Q: What does DFT-HSE06 give for the point defect Cu_Zn in BeZnS₂ (Pna2₁) (substitution level 1/8)?
A: The computed widest gap near the Fermi level is 3.396 eV, the computed gap between filled and empty levels is 0.990 eV, the net spin moment of the cell is 1 μB and the largest spin moment on one atom is 0.546 μB.

Task: estimate the rSCAN result for Rh₅NiS₈ (I-4m2).
Answer: density of states within about 0.4 eV of the Fermi level 0.551 states/eV per atom

Q: What does DFT-HSE06 give for a Rb₂Pd₃S₄(010) slab (Fddd) (film thickness 5.4 Å)?
A: The computed band gap is 0.62 eV.

Task: estimate the HISS result for a CuSnSbSe₃(001) slab (P2₁/m) (film thickness 8.7 Å).
Answer: computed smallest direct gap 1.161 eV

Task: estimate the DFT-HSE06 result for Cd3Hg2SeTe4 (Cm).
Answer: computed band gap 0.51 eV

Task: estimate the DFT-PBEsol result for the neutral point defect V_Ga (site 2 of 5) in Ga₅Al₃P₅As₃ (P1) (periodic cell with 32 atoms) (remark: doubtful: the moment doesn't fit the electron count, so bands are partly filled on this k-mesh).
Answer: net spin moment of the cell 0.556 μB and largest spin moment on one atom 0.100 μB

Q: What does evGW@r2SCAN give for CsRbSe6 (P1)?
A: The computed band gap is 2.89 eV.

Q: What does HISS give for TiTa₅W₆ (Immm)?
A: The computed band gap is 0.00 eV.

Q: What does LDA+SOC give for La₄AsPTe₂ (Pmm2) (remark: doubtful: it includes the strain energy of another functional's geometry)?
A: The formation energy is -1.59 eV/atom.

Q: What does DFT-HSE06 give for an AgTl₂CrCl₆(010) slab (C2/m) (film thickness 13.8 Å)?
A: The ionization potential is 7.53 eV.

Task: estimate the r2SCAN0 result for Cs₂TiF₄Cl₂ (C2/m).
Answer: computed widest gap near the Fermi level 5.996 eV and computed gap between filled and empty levels 5.996 eV

Q: What does DFT-r2SCAN give for the point defect Rh_Co (11-fold site) in FeCo₂Ge₂ (Pmma) (substitution level 1/12)?
A: The lattice constant a is 4.991 Å, the lattice constant b is 3.810 Å, the lattice constant c is 6.770 Å, the mean distance from the doped site to its 11 nearest neighbours is 2.571 Å and the change in volume per atom is 1.593 %.

Task: estimate the DFT-HSE06 result for a ZrSnO₄(110) slab (C2/c) (film thickness 9.2 Å).
Answer: computed smallest direct gap 4.402 eV

Q: What does DFT-HSE06 give for Sb substituting for Si (4-fold site) in Zr2NiSi2 (C2/m) (1 in 12)?
A: The substitution energy is 1.07 eV.

Task: estimate the MACE-MPA-0 (machine-learned potential) result for Au substituting for Pt in La8RuIrPt2 (P2/m) (1 in 8).
Answer: substitution energy 1.09 eV

Q: What does r2SCAN+SOC give for La₈P₃NS₃ (R-3m)?
A: The density of states within about 0.4 eV of the Fermi level is 0.601 states/eV per atom.